DFT-r2SCAN run on Fe₂Pd₅ [C2/c, #15] finished: modulus of rigidity = 51 GPa, Young's modulus = 138 GPa
Boltzmann equation in the hybrid HSE06, with Be's mass set to 24.3 run on BeO [F-43m], temperature: 300, mass of: Be, mass: 24.3 finished: proportion of lattice thermal conductivity due to interband phonon tunnelling at room temperature (Boltzmann transport, HSE06, modified mass for one element) = 0.00 %, 4ph share of the total scattering rate of heat-carrying phonons at room temperature (HSE06 phonon BTE, mass substitution on one element) = 3.0 %, MFP above which phonons carry half of the heat at room temperature (HSE06 Boltzmann transport, mass of one element altered) = 54.4 nm, lattice thermal conductivity along the a axis at room temperature from the Boltzmann transport equation using HSE06, with the mass of one element altered = 167.99 W/(m K), b-axis lattice thermal conductivity κ_lat at room temperature with mass substitution on one element (HSE06, phonon BTE) = 167.99 W/(m K), c-axis κL at room temperature (HSE06, phonon BTE, one element's mass modified) = 167.99 W/(m K)
r2SCAN+rVV10 run on FNa₅Nd₄O₁₆Si₄ [I4̄, #82] finished: B0 = 104 GPa
r2SCANh run on GeO₈Ti₃ [P2/m, #10] finished: average volume per atom = 10.0 Å³/atom
an optimally tuned hybrid (PBE-based) run on gallium(III) telluride [Cc, #9] finished: optimally tuned αSR = 31.0 %, ⟨r²⟩ − ⟨r⟩² of the Wannier function used for tuning = 3.35 Å²
a photodiode's simulation (drift-diffusion, with HSE06's gap and AMSET on r2SCAN's bands) run on Zn2VN3 [Cmc21] finished: photodiode 3 dB bandwidth = 23.91 GHz, product of 3 dB bandwidth and QE = 21.17 GHz, photocurrent density at saturation = 8139.2 A/cm², quantum efficiency η at λ = 405 nm = 89 %
a fit to the RPA's screening (on r2SCAN's bands) run on Cu₂GeSe₄Sr [Ama2, #40] finished: inverse screening length = 1.22 Å⁻¹
DFT-HSE06 run on AgGa3As2Se2 [P-4m2] finished: electron Fermi-surface complexity factor calculated with the HSE06 hybrid functional = 1, minimum eigenvalue of the electron effective mass tensor at the HSE06 level = 0.08 m₀, me* (HSE06, heaviest direction) = 0.12 m₀, min[E_CB2(k) − E_CB1(k)] for k near the CBM (HSE06) = 1.02 eV, assured Nv*K* for electrons (HSE06) = 1, assured electron density-of-states effective mass (HSE06) = 0.09 m₀
r2SCAN, from the optical spectrum run on VWNi6 [Pmm2], wavelength: 633, thickness: 10 finished: intraband plasma energy ħω_p = 3.28 eV
Boltzmann equation in r2SCAN, with Hg's mass set to 112.4 run on Be₃HgTe₄ [P4̄3m, #215], temperature: 300, mass of: Hg, mass: 112.4 finished: coherence fraction κC/(κP + κC) at room temperature from r2SCAN BTE calculations with one element's mass modified = 1.24 %, relative weight of four-phonon processes in the scattering of heat-conducting phonons at room temperature after changing the mass of one atomic species (r2SCAN Boltzmann transport) = 13.1 %, mean free path Λ50 at which the normalized cumulative κ_lat reaches 0.5 (r²SCAN BTE, one element's mass modified, T = 300 K) = 83.2 nm, r2SCAN phonon thermal conductivity in the a direction at room temperature from Boltzmann transport theory with one element's mass artificially altered = 8.18 W/(m K), phonon thermal conductivity along the b axis at room temperature from r²SCAN Boltzmann transport calculations with the mass of one atomic species modified = 8.18 W/(m K), κph ∥ c (300 K, phonon BTE, DFT-r2SCAN, modified mass for one element) = 8.18 W/(m K)
r2SCAN, of the electrons alone, at long wavelengths run on silver metagermanate [P2₁2₁2₁, #19] finished: n_max − n_min = 0.147, index of refraction (n) = 2.330
DFT-r2SCAN run on CdMg₃O₄ [Cm, #8], (101̄) face finished: surface energy γ = 1.24 J/m2
DFT-HSE06 run on Bi₂CoFeO₆ [R3, #146] finished: computed Eg^dir = 3.06 eV
DFT-r2SCAN run on C₄CaMg₃O₁₂ [R3̄, #148], temperature: 300 finished: LTC in the direction of easiest heat flow at room temperature from the phonon Boltzmann equation at the r2SCAN level = 7.34 W/(m K), isotropic average of the lattice thermal conductivity tensor at room temperature without isotopic disorder (phonon Boltzmann equation, r2SCAN meta-GGA) = 7.01 W/(m K), four-phonon (4ph) share of scattering among the phonons responsible for heat transport at room temperature from the Peierls–Boltzmann equation in r2SCAN = 12.9 %, κ-weighted median phonon MFP (r2SCAN, BTE, 300 K) = 17.3 nm, aa component of the lattice thermal conductivity tensor at room temperature (BTE with r2SCAN force constants) = 7.34 W/(m K), κph(300 K) parallel to b from the Peierls–Boltzmann equation at the r²SCAN level = 7.34 W/(m K)
phonons at Γ and the response to a field (r2SCAN) run on AlGaN₂ [P3m1, #156] finished: low-frequency dielectric constant used as input to AMSET = 9.0, effective polar optical phonon energy = 101 meV
r2SCAN+rVV10 run on B₄O₁₁Sc₂Sr₂ [P1̄, #2] finished: B0 = 117 GPa